crystal & symmetry & system & functional & remark & result \\
\hline
Co3NiTi2 & Amm2 & - & SevenNet-l3i5 (machine-learned potential) & doubtful: it relaxed to a cell whose proportions differ from the given one's by over 8% & shear modulus (Hill average) 37.95 GPa; Young's modulus (Hill average) 106.8 GPa; Poisson's ratio (Hill average) 0.407; longitudinal speed of sound in a polycrystal 5.695 km/s; transverse speed of sound in a polycrystal 2.253 km/s; elastic Debye temperature 329.6 K \\
InN$_3$ScY & P3m1 & - & SevenNet-l3i5 (machine-learned potential) & - & shear modulus (Hill average) 88.59 GPa; Young's modulus (Hill average) 228.3 GPa; elastic constant C11 319.6 GPa; elastic constant C12 128.9 GPa; elastic constant C13 106.4 GPa; elastic constant C33 300.4 GPa \\
CuGaSTe & I212121 & - & PET-OMAD-S (machine-learned potential) & - & shear modulus (Hill average) 27.56 GPa; Young's modulus (Hill average) 72.36 GPa \\
In2AlAs2Sb & P3m1 & - & DFT-PBE & doubtful & shear modulus (Hill average) 16.59 GPa; Young's modulus (Hill average) 44.57 GPa; elastic constant C11 68.82 GPa; elastic constant C12 45.61 GPa; elastic constant C13 25.82 GPa; elastic constant C33 95.12 GPa \\
Li$_2$Rh$_4$ScTa & R-3m & - & PET-OMat-S (machine-learned potential) & - & shear modulus (Hill average) 52.02 GPa; Young's modulus (Hill average) 139.0 GPa; elastic constant C11 216.4 GPa; elastic constant C12 108.7 GPa; elastic constant C13 99.29 GPa; elastic constant C33 220.8 GPa \\
ordered Hf$_{0.25}$Zr$_{0.25}$Ti$_{0.5}$Si & Pm & - & SevenNet-l3i5 (machine-learned potential) & - & shear modulus (Hill average) 76.30 GPa; Young's modulus (Hill average) 194.9 GPa \\
CN$_2$VZr$_2$ & P-3m1 & - & PET-OMat-S (machine-learned potential) & - & shear modulus (Hill average) 142.6 GPa; Young's modulus (Hill average) 353.4 GPa; elastic constant C11 390.8 GPa; elastic constant C12 138.1 GPa; elastic constant C13 138.2 GPa; elastic constant C33 419.5 GPa \\
La$_2$O$_6$RuTi & R-3 & - & PET-OMat-S (machine-learned potential) & - & shear modulus (Hill average) 60.77 GPa; Young's modulus (Hill average) 163.8 GPa; elastic constant C11 289.9 GPa; elastic constant C12 163.5 GPa; elastic constant C13 129.1 GPa; elastic constant C33 220.1 GPa \\
S$_3$SeSnTi & P3m1 & - & DFT (LDA) & - & shear modulus (Hill average) 27.73 GPa; Young's modulus (Hill average) 68.86 GPa; elastic constant C11 148.0 GPa; elastic constant C12 36.59 GPa; elastic constant C13 16.85 GPa; elastic constant C33 41.80 GPa \\
Ag$_2$Al$_5$Co & P-3m1 & - & EAM (force field) & doubtful: it relaxed to a cell whose proportions differ from the given one's by over 8% & shear modulus (Hill average) 32.23 GPa; Young's modulus (Hill average) 87.22 GPa; elastic constant C11 171.5 GPa; elastic constant C12 92.17 GPa; elastic constant C13 67.52 GPa; elastic constant C33 119.2 GPa \\
Na4CaCS & P-6m2 & - & SevenNet-l3i5 (machine-learned potential) & - & shear modulus (Hill average) 5.93 GPa; Young's modulus (Hill average) 16.79 GPa; elastic constant C11 45.91 GPa; elastic constant C12 41.75 GPa; elastic constant C13 17.58 GPa; elastic constant C33 55.07 GPa \\
ordered Cd$_{0.75}$Zn$_{0.25}$S & P-43m & with the lattice vectors of Cd$_3$ZnSe$_4$ & Stillinger-Weber (force field) & - & shear modulus (Hill average) 36.20 GPa; Young's modulus (Hill average) 86.84 GPa; elastic constant C11 87.60 GPa; elastic constant C12 28.44 GPa; elastic constant C44 41.44 GPa; Poisson's ratio (Hill average) 0.200 \\
PbMgSSe & P4/mmm & - & DFT-PBEsol & - & shear modulus (Hill average) 34.60 GPa; Young's modulus (Hill average) 87.08 GPa; elastic constant C11 101.5 GPa; elastic constant C12 56.13 GPa; elastic constant C13 19.46 GPa; elastic constant C33 147.6 GPa \\
Hf$_2$O$_8$SiTi & I-4m2 & - & PET-OMat-S (machine-learned potential) & - & shear modulus (Hill average) 76.69 GPa; Young's modulus (Hill average) 204.8 GPa; elastic constant C11 364.7 GPa; elastic constant C12 88.78 GPa; elastic constant C13 138.6 GPa; elastic constant C33 421.4 GPa \\
FeMn3PtNi3 & P-4m2 & - & PET-OMat-S (machine-learned potential) & - & shear modulus (Hill average) 71.54 GPa; Young's modulus (Hill average) 175.7 GPa; elastic constant C11 184.9 GPa; elastic constant C12 113.8 GPa; elastic constant C13 64.66 GPa; elastic constant C33 139.5 GPa \\
B2 ScAl & Pm-3m & - & PET-OMat-S (machine-learned potential) & - & shear modulus (Hill average) 39.45 GPa; Young's modulus (Hill average) 101.0 GPa; elastic constant C11 89.54 GPa; elastic constant C12 70.16 GPa; elastic constant C44 90.27 GPa; Poisson's ratio (Hill average) 0.280 \\